Computed values

[LAK] Y2In2Ga3AlN8 (Pm): electron band mass = 0.19 mₑ
[r2SCAN meta-GGA] Ga3Al5Sb7As (P1): electron band mass = 0.07 mₑ
[PBEsol+D3(BJ)] Cd6Mg5HgS6Te6 (P31m): electron band mass = 0.12 mₑ
[GGA-PBE] PbCd2Zn3Se6 (Cm): electron band mass = 0.29 mₑ